{"formula": "(0001)-oriented PdRh₂ surface", "sg": "P3̄m1, trigonal", "case": "19.8 Å thick film", "xc": "HSE06 hybrid DFT", "DOS near EF (about ±0.2 eV) [states/eV per atom]": 1.055}
{"formula": "NTaW", "sg": "P4/nmm, tetragonal", "case": "Nb on the Ta site (Nb_Ta), 1 out of 8", "xc": "PET-MAD-S 1.6 (machine-learned potential)", "substitution energy E_sub [eV]": -0.16}
{"formula": "Fe₄GaTi₃", "sg": "P4/mmm, tetragonal", "xc": "DFT (PBEsol)", "remark": "doubtful", "DOS near EF (about ±0.4 eV) [states/eV per atom]": 0.734}
{"formula": "Bi₂Ga₂Sn", "sg": "I4/mmm, tetragonal", "case": "Ge on the Sn site (Ge_Sn), 1 out of 5", "xc": "DFT (PBEsol)", "DOS near EF (about ±0.4 eV) [states/eV per atom]": 0.526}
{"formula": "B2 PdAl", "sg": "Pm-3m", "case": "Ga substituting for Al, 1 in 16", "xc": "r2SCAN+rVV10", "DOS near EF (about ±0.4 eV) [states/eV per atom]": 0.324}
{"formula": "Li₂NbSe₄V", "sg": "P6̄m2, hexagonal", "xc": "optB88-vdW", "calculated largest energy gap near the Fermi level [eV]": 0.249, "calculated energy separation between the highest filled and lowest empty states [eV]": 0.249}
{"formula": "(112̄0)-oriented Cl₆LiRbSn surface", "sg": "P312, trigonal", "case": "9.7 Å thick film", "xc": "DFT (PBEsol)", "VBM depth below vacuum [eV]": 6.62}
{"formula": "palladium sulfide (PdS)", "sg": "P4₂/mmc, tetragonal", "case": "(101)-oriented surface, 15.1 Å thick film", "xc": "r2SCAN+rVV10", "electron affinity χ [eV]": 5.54}
{"formula": "ordered Ni₅AlSe₀.₅S₁.₅", "sg": "Amm2, orthorhombic", "xc": "mBEEF", "DOS near EF (about ±0.4 eV) [states/eV per atom]": 0.499}
{"formula": "Co₄Ni₅Pt₄Rh", "sg": "Pm, monoclinic", "xc": "BEEF-vdW", "remark": "doubtful: it includes the strain energy of another functional's geometry", "formation energy referenced to the R3m phases of Co₂Pt₂Ni₃ and Co₂Pt₂Rh₃ [meV per atom]": -0.587}
{"formula": "CsFe2Se3", "sg": "Cmcm", "case": "(110) surface, 7.4 Å film", "xc": "r2SCAN meta-GGA", "remark": "doubtful", "WF [eV]": 3.64}
{"formula": "Ag₃Ba₂MgSn₄", "sg": "C222, orthorhombic", "case": "Al on the Sn site (Al_Sn) (site 1 of 3), 1 out of 12", "xc": "HSE06 hybrid DFT", "DOS near EF (about ±0.4 eV) [states/eV per atom]": 0.362}
{"formula": "RbK3In4Sb4H4", "sg": "R3m", "xc": "PET-OMat-S (machine-learned potential)", "volume per atom [Å³ per atom]": 30.5}
{"formula": "FrKScAgCl6", "sg": "F-43m", "xc": "DFT (PBEsol)", "mh* (harmonic average over directions) [m0]": 0.832, "highest Γ-point phonon frequency of the simulation cell [cm^-1]": 300.8}
{"formula": "monoclinic tungsten trioxide", "sg": "P2₁/c, monoclinic", "experimental value": "formation enthalpy = -201.45 kcal/mol (298 K, yellow form)", "xc": "LAK", "remark": "doubtful: it includes the strain energy of another functional's geometry", "formation energy [eV/atom]": -2.38}
{"formula": "thortveitite-type scandium pyrogermanate", "sg": "C2/m, monoclinic", "case": "Cu on the Ge site (Cu_Ge), Cu doping level: 25%", "xc": "DD-r2SCANH", "calculated largest energy gap near the Fermi level [eV]": 3.834, "calculated energy separation between the highest filled and lowest empty states [eV]": 3.046, "total spin magnetic moment of the cell [Bohr magnetons]": 3, "largest on-site spin moment [Bohr magnetons]": 1.173}
{"formula": "RuCoCu", "sg": "P-3m1", "case": "(10-10) surface, 4.5 Å film", "xc": "HSE06 hybrid DFT", "largest on-site spin moment [Bohr magnetons]": 2.300}
{"formula": "AlCuMg₂", "sg": "P4mm, tetragonal", "xc": "r2SCAN+rVV10", "DOS near EF (about ±0.2 eV) [states/eV per atom]": 0.326, "⟨vF⟩ [10⁵ m/s]": 10.36}
{"formula": "TiAl2", "sg": "I41/amd", "case": "Zr substituting for Ti, 1 in 8", "xc": "r2SCAN+SOC", "DOS near EF (about ±0.4 eV) [states/eV per atom]": 0.407}
{"formula": "ordered W₀.₂₅Mo₀.₇₅S₁.₇₅Te₀.₂₅", "sg": "Pm, monoclinic", "case": "neutral missing S atom (v_S) (site 7 of 7), 24-atom supercell, referenced to the pure elements", "xc": "r2SCAN+D3(BJ)", "formation energy [eV]": 3.54}
{"formula": "SrHI", "sg": "P4/nmm", "case": "sheet, 1 layer", "xc": "rVV10", "cleavage energy Ecl [J m-2]": 0.32}
{"formula": "CN₂NbTa₂", "sg": "P3m1, trigonal", "case": "Mo on the Nb site (Mo_Nb), 1 out of 4", "xc": "HISS", "DOS near EF (about ±0.4 eV) [states/eV per atom]": 0.300}
{"formula": "Rh₅Ru₇", "sg": "P3m1, trigonal", "xc": "PBEsol+DMFT", "maximum PM-phase persistent d-shell moment [Bohr magnetons]": 0.137, "instantaneous d-shell moment (maximum over sites) [Bohr magnetons]": 1.613}
{"formula": "L12 TiAl3", "sg": "Pm-3m", "case": "(111) surface, 11.4 Å film", "xc": "DFT-LDA", "WF [eV]": 4.59}
{"formula": "(0001)-oriented Au₃BaBi₃ surface", "sg": "P6₃/m, hexagonal", "case": "9.6 Å thick film", "xc": "WC", "remark": "doubtful: it includes the strain energy of another functional's geometry", "surface energy [J m-2]": 0.74}
{"formula": "(001)-oriented rock-salt cerium monoxide surface", "case": "12.3 Å thick film", "xc": "r2SCAN meta-GGA", "mean nearest-neighbor separation [Å]": 2.446, "z_max − z_min of the slab's atomic positions [Å]": 10.07, "shortest interatomic contact [Å]": 2.389}
{"formula": "BiFO₃S", "sg": "P2₁/m, monoclinic", "xc": "HSE12+SOC", "calculated minimum vertical band gap [eV]": 3.724}
{"formula": "Ba₂InO₆Ru", "sg": "Fm3̄m, cubic", "case": "N on the O site (N_O), 1 out of 18", "xc": "HSE06 hybrid DFT", "remark": "not the ground state", "substitution energy E_sub [eV]": 4.20}
{"formula": "inverse perovskite Ca₃NTl", "case": "neutral missing N atom (v_N), periodic cell with 40 atoms", "xc": "DFT-LDA", "DOS near EF (about ±0.4 eV) [states/eV per atom]": 0.712}
{"formula": "BeHg₃Te₆Zn₂", "sg": "Cm, monoclinic", "case": "neutral missing Zn atom (v_Zn) (site 1 of 2), 36-atom supercell, referenced to the pure elements", "xc": "r2SCAN+D3(BJ)", "formation energy [eV]": 2.03}
{"formula": "(100)-oriented BaPdSi₃ surface", "sg": "I4mm, tetragonal", "case": "8.7 Å thick film", "xc": "DFT (PBEsol)", "surface energy [J m-2]": 0.92}
{"formula": "Bi₃Se₂Te₂", "sg": "C2/m, monoclinic", "xc": "PET-OMat-S (machine-learned potential)", "formation energy [eV/atom]": -0.24}